Crystal	Symmetry	System	Method	Formation energy per atom [eV atom⁻¹]	experiment
monoclinic Al2InSb3	Cm	Cm ordering, 44% unlike pairs	MACE-MPA-0 (machine-learned potential)	-0.14	-
WN	P63mc	-	PET-MAD-S 1.6 (machine-learned potential)	-0.16	WN (phase not stated): formation enthalpy -24 kJ/mol